Simulation summary

crystal; symmetry; method; result
TaHfS3Se; Cm, No. 8; HSE06+D3(BJ); electronic density of states near the Fermi level (within about 0.2 eV) 0.249 states/eV per atom
SnH4; C2/c, No. 15; DFT (LDA); computed bandgap 4.5 eV